DFT results

compound  symmetry  theory  result  experiment
LiI  Pm3̄m  DFT-PBEsol  theoretical density 4.018 g/cm3; average distance from each atom to its closest neighbor 3.300 Å; lattice constant a 3.810 Å; minimum Li–neighbor distance d_min 3.300 Å  LiI (Fm-3m): density = 4.08 g/cm³ (298 K, Eu-activated)
Cu3Au-type Pt₃Zn  -  DFT-PBEsol  ΔEf -0.32 eV/atom  -